DFT results

SevenNet-0 (machine-learned potential) gives Co5PdNi4 in P3m1 ((0001) plane strained biaxially by -2.25%) an energy relative to the unstrained cell of 14.45 meV/atom and a mean in-plane stress, positive in tension of -9.101 GPa.

DFT (r2SCAN) gives PdSb2 in C2/c ((001) plane strained biaxially by -1.2%) an energy relative to the unstrained cell of 2.720 meV/atom and a mean in-plane stress, positive in tension of -1.395 GPa.

PBE+D3(BJ) gives B1 CsI ((001) plane strained biaxially by -3%) an energy relative to the unstrained cell of 10.51 meV/atom and a mean in-plane stress, positive in tension of -1.077 GPa.

PET-OMat-S (machine-learned potential) gives Ta2W2Mo in I4mm ((001) plane strained biaxially by +3%) an energy relative to the unstrained cell of 35.01 meV/atom and a mean in-plane stress, positive in tension of 10.90 GPa.

DFT (LDA) gives SnSb2O6 in R3 ([11-20] axis strained uniaxially by +1.5%) an energy relative to the unstrained cell of 0.287 meV/atom and a uniaxial stress, positive in tension of 0.420 GPa.

MACE-MPA-0 (machine-learned potential) gives In2GaAlO6 in Cm ((001)-plane biaxial strain: +3%, cell clamped out of plane) an energy relative to the unstrained cell of 17.10 meV/atom and a mean in-plane stress, positive in tension of 7.116 GPa.

EAM (force field) predicts that MoCo2Al in Fm-3m ([001] axis strained uniaxially by -3%) has an energy relative to the unstrained cell of 1.696 meV/atom and a uniaxial stress, positive in tension of -1.494 GPa.

PBE+D3(BJ) predicts that In7GaTeSe7 in P3m1 (+5.4% [11-20]/[0001] shear strain) has an energy relative to the unstrained cell of 2.498 meV/atom and a shear stress of 0.451 GPa.